Simulation summary

ZrCp(NMe2)3 adsorbed on bare θ-TaN(0001), ending in Ta, coverage 1.12 per nm², intact; rev-vdW-DF2 (remark: partly dissociated, with a bond stretched by over 18%; the surface is metastable, as it has a lower form; at best metastable, as a reacted form is lower in r2SCAN+rVV10); min. d(C–Ta), adsorbate C to surface Ta: 2.10 Å
C2H6 adsorbed on bare Ta(110), coverage 0.81 per nm², intact; r2SCAN+rVV10; min. d(C–Ta), adsorbate C to surface Ta: 2.80 Å; largest adsorption-induced change in C-H bond length: 0.023 Å; largest-magnitude change in C-C bond length on adsorption (signed): -0.004 Å